DFT results

Formula, Space group, Case, Functional, Result
In4As2NP, Cm, uniaxial strain ∥ [001]: +2%, DFT (r2SCAN), lowest optical phonon at the zone centre (negative if imaginary) 37.45 cm⁻¹
Sc2S, P-3m1, "ε = +3.6% along [1-100], all other strain components zero", DFT (r2SCAN), lowest optical phonon at the zone centre (negative if imaginary) 165.5 cm⁻¹
BiIn2SbSe4Te2, Cm, -, r²SCAN+D3(BJ), lowest optical phonon at the zone centre (negative if imaginary) 37.91 cm⁻¹
Al2CuNiPt2Ti2, P-4m2, under 5 GPa, DFT-PBEsol, lowest optical phonon at the zone centre (negative if imaginary) 24.97 cm⁻¹
InAl4PAs4, R3m, +2% biaxial strain in the (0001) plane, DFT-PBEsol, lowest optical phonon at the zone centre (negative if imaginary) 40.53 cm⁻¹; mean lattice thermal conductivity at 300 K 19.45 W/(m K); lattice thermal conductivity across the c axis at 300 K 24.97 W/(m K); mean lattice thermal conductivity at 300 K with a single isotope of each element 19.46 W/(m K)
Ga2NiFe5, I4/mmm, -, DFT (r2SCAN), lowest optical phonon at the zone centre (negative if imaginary) 94.81 cm⁻¹
Zn2PdLaCa, Imm2, (100) in-plane biaxial strain of -1.2%, DFT-PBEsol, lowest optical phonon at the zone centre (negative if imaginary) 76.22 cm⁻¹
AlCu2Sr2, Immm, -, HSE12s, lowest optical phonon at the zone centre (negative if imaginary) 90.04 cm⁻¹